DFT results

formula	system	functional	remark	result
C₂H₂ adsorbed on the Co/Si-terminated CoSi₂(110) surface	-	rev-vdW-DF2	-	ΔZPE_ads 0.12 eV; net adsorbate charge (Bader partitioning of the electron density) -1.50 e; ΔΦ_ads at an area of 1.21 nm² per adsorbate -0.23 eV; top harmonic vibrational frequency of the adsorbed species 2993 cm-1
F-43m BP containing 6.7×10²⁰ cm⁻³ of C_B defects (1.56% of B sites)	regularly spaced neutral dopants, constrained to the pristine r2SCAN cell	r2SCAN	not checked against measurements	Δ_SOC(EF − EC) for the undoped host with rigid bands at the same electron concentration n 0.000 eV